First-principles data

We ran hybrid DFT (HSE06) on the (N(O) + Mg(Si)) complex in quartz (silica) (P3221) (charge +2, spin 1/2, about C1 symmetry, nucleus: O with 2 Si at 1.60 to 1.63 Å, 3.7 Å from the atom with the most spin) and found that its ¹⁷O Fermi contact term is -2.13 MHz, its b(¹⁷O) in A∥ = a + 2b is -0.45 MHz, its eQV_zz/h at the ¹⁷O nucleus is -5.55 MHz, its asymmetry parameter η is 0.26, its integrated spin magnetization in the atom's Voronoi volume is 0.001 electrons and its integrated p spin density inside the atomic PAW sphere is 0.001 electrons. When an O atom (bonded to 3 Ga; 2.62 Å from the defect) at interstitial H (charge -1; as a hydroxyl; nearest metals Ga at 2.3 Å, Zn at 2.8 Å, Ga at 3.0 Å, Ga at 3.1 Å and Ga at 3.1 Å) in a-GaZnO (Ga:Zn = 5:1) is calculated with LAK on r2SCAN geometries (remark: such values missed their lab check; a learned potential made the glass; metals trap two of the electrons, and in HSE06 such forms are almost never as stable as charge +1), the ¹⁷O quadrupolar coupling constant C_Q is 4.69 MHz. When bis(tert-butylimido)bis(dimethylamido)molybdenum adsorbed on a full inhibitor layer of trimethoxy(propyl)silane (bound by Si(nPr)(OMe)3 → SiC5H13O2* + CH3O*; 1.7 per nm²) on clean TiN(100) surface (1.78 nm² supercell) is calculated with rev-vdW-DF2//r2SCAN+rVV10 (remark: not checked against measurements; its electronic state is in doubt), the adsorption energy of the intact molecule, negative when bound is -0.61 eV. We ran r2SCAN-D4/SMD//B3LYP-D4 on cleavage of the Si–C bond in SiF3-CH3, a molecular model of low-k organosilicate glass, by the HF2⁻ ion in water (microsolvated by 3 extra waters, 1 mol/L etchant, associative route) (remark: this method missed its lab check) and found that its Gibbs free energy of activation ΔG‡ at 25 °C for the greatest climb from the reactants or any previously reached minimum is 92.6 kJ mol⁻¹ and its base-10 logarithm of the per-bond Eyring rate in s⁻¹ at 25 °C and an etchant concentration of 1 mol L⁻¹ is -3.4. We ran hybrid DFT (HSE06) on Zn(Si) in disilicon dinitride oxide (Si2N2O) (Cmc21) (charge +1, spin 3/2, about C1 symmetry, nucleus: O with 2 Si at 1.61 to 1.64 Å, 3.57 Å from the atom with the most spin) (remark: not fully relaxed) and found that its smallest-magnitude principal value of the ¹⁷O hyperfine tensor is -3.19 MHz, its intermediate-magnitude principal value of the ¹⁷O hyperfine tensor is -3.46 MHz, its largest-magnitude principal value of the ¹⁷O hyperfine tensor is -7.90 MHz and its core spin-polarisation contribution to A_iso(¹⁷O) is 1.17 MHz. We ran r2SCAN + T-matrix and Boltzmann transport on B(Si) in 3C-silicon carbide (F-43m) (q = -1, without phonon-carrier scattering) (remark: this method missed its lab check on dopants that give free carriers; the defect's scattering is probably a little low) and found that its lattice thermal conductivity κ_L (300 K, 1e17 defects/cm³) is 505 W m-1 K-1, its lattice thermal conductivity at 300 K for a defect concentration of 1 × 10¹⁸ cm⁻³ is 504 W m-1 K-1, its lattice heat conductivity for 1 × 10¹⁹ defects per cubic centimeter at 300 K is 492 W m-1 K-1, its lattice contribution to the thermal conductivity at 300 K with 1 × 10²⁰ defects per cm³ is 417 W m-1 K-1 and its κ_L at 300 K with 1 × 10²¹ defects/cm³ is 250 W m-1 K-1. When a neutral C atom interacting with a neutral Y atom in vacuum (lowest-energy spin-unrestricted solution found) is calculated with scalar-relativistic r2SCAN, the N↑ − N↓ at 0.9 Å separation is 1, the N↑ − N↓ at 1 Å separation is 1, the N↑ − N↓ at 1.1 Å separation is 1, the N↑ − N↓ at 1.2 Å separation is 1, the N↑ − N↓ at 1.3 Å separation is 1 and the N↑ − N↓ at 1.4 Å separation is 1. We ran one-shot HSE06 on r2SCAN+rVV10 orbitals and geometries on a free-standing (-101) film of 8 cation layers cut from monoclinic (P21/c) Hf0.5Zr0.5O2 (Hf and Zr in alternate planes, with 1 × (O replaced by NH) on each face per 35 Å² cell) (remark: not checked against measurements; sensitive to the arrangement of H; the k-mesh can miss a band edge) and found that its electron affinity from the bulk CBM, averaged over both surfaces is 1.63 eV. When the gas-phase reaction between MoO2Cl2 and H2 yielding the addition product MoH(O)(OH)Cl2 is calculated with ωB97X-D3(BJ), the Mo Hirshfeld charge (product) is 0.82 e. We ran HSE06 ΔSCF on a Si atom (bonded to 1 H at 1.61 Å and 3 Si at 2.33 to 2.35 Å; bonded to the added H; 7.3 Å into the Si from the interface) at interstitial H (charge +1; 8.0 Å into the Si from the interface) in a stack of Si4O5N2-on-silicon system with (001) substrate orientation (remark: atoms' shifts narrowly missed their lab check; one small model of the interface; the frozen core made Si's shifts 12% too large in test molecules) and found that its Si 2p core-level shift relative to the same atom in the defect-free structure is 1.08 eV. When CH3NH(ads) on Si-terminated WSi2(112), tetragonal phase is calculated with rev-vdW-DF2 (remark: this method missed its lab check), the formation energy w.r.t. CH4(g) + NH3(g) + H2(g) is -0.21 eV. When Al(C2H5)2Cl(ads) → Al(C2H5)Cl(ads) + C2H5(ads) on mixed-terminated (Al/Sc) Al3Sc(111) is calculated with r2SCAN+rVV10//rev-vdW-DF2 (remark: this method puts whole depositions too far uphill), the reaction energy with each species adsorbed separately is -0.21 eV. When an O vacancy in a stack of monoclinic HfO2(010) between W(110) electrodes (4.2 Å from the electrode's outer plane at interface 1, in the monoclinic HfO2, at a site bonded to 3 Hf, 9.4×10¹³ per cm²) is calculated with LAK (remark: one site in one model; not checked against measurements), the defect formation energy, E_F set by the metal electrode, μ from the total energy of the O2 molecule is 6.44 eV, the scavenging energy for moving this site's O to an interstitial site inside the electrode (negative = favourable) is 7.24 eV and the interface segregation energy of O from this site, nearer interface (negative if favourable) is 1.57 eV. When a freestanding (110) thin film (t = 1.13 nm) of cobalt disilicide (CoSi2) (Fm-3m) (6-atomic-layer film with current flowing along [001] at 300 K) is calculated with DFT (r2SCAN) (remark: not checked against measurements), the Sharvin conductance per unit width with E_F shifted by -0.2 eV is 6.11 G₀/nm, the Sharvin conductance per unit width with E_F shifted by -0.1 eV is 4.88 G₀/nm, the Sharvin conductance per unit width with E_F shifted by +0.1 eV is 7.10 G₀/nm and the Sharvin conductance per unit width with E_F shifted by +0.2 eV is 7.96 G₀/nm. We ran r2SCAN+rVV10 on Cu adatom on freestanding perfect graphene, biaxially stretched by 4% (adsorption site, 72-atom periodic sheet) and found that its electron work function at the surface on the atom's side is 4.39 eV. When a Zn atom (bonded to 4 O; to 5 O without the defect; 3.48 Å from the defect) at an O vacancy (charge 0; the missing O was bonded to 2 In and 2 Zn; nearest metals Zn at 1.7 Å, In at 1.8 Å, In at 2.1 Å, Zn at 2.9 Å and Zn at 3.5 Å) in a-InZnO (In:Zn = 1:2) is calculated with HSE06 on r2SCAN geometries (remark: such values missed their lab check; a learned potential made the glass; it may ionize in a larger cell), the QCC C_Q for Zn-67 is -17.9 MHz.